Co3NbGe2 in P63/mmc | r²SCAN | net magnetic moment: 0.08 μB per atom